Computed values

| crystal | symmetry | method | volume [Å^3/atom] |
|---|---|---|---|
| RbKZn3Te4 | Ima2 | r2SCAN+rVV10 | 31.5 |